RPBE//rev-vdW-DF2 predicts that the elementary step HCOOH(ad) → CHOH(ad) + O(ad) on acac-modified Rh(111) (ligand density 1.3 nm⁻²) (1.57 nm² cell, acac: acetylacetonate) (remark: not checked against measurements) has a reaction energy (each species adsorbed separately) of 0.28 eV.

rev-vdW-DF2 predicts that the decomposition of adsorbed Ni(CH$_3$N(CH$_3$)CH$_2$C(CH$_3$)O) to an adsorbed Ni atom and adsorbed CH$_3$N(CH$_3$)CH$_2$C(CH$_3$)O on the Al-terminated (10-11) surface of Ni$_2$Al$_3$ (remark: this method puts whole depositions too far uphill) has a reaction energy (each species adsorbed separately) of -0.29 eV.

r2SCAN+rVV10//rev-vdW-DF2 gives *HCOOH → *CHOH + *O over Ir(100) (remark: not checked against measurements) a reaction energy (each species adsorbed separately) of -0.23 eV.

rev-vdW-DF2 gives the elementary step HCOOH(ad) → COOH(ad) + H(ad) on acac-modified Mo(110) (ligand density 2.3 nm⁻²) (1.75 nm² cell, acac: acetylacetonate) (remark: not checked against measurements; the layer has a lower arrangement that the search missed) a reaction energy (each species adsorbed separately) of -0.51 eV.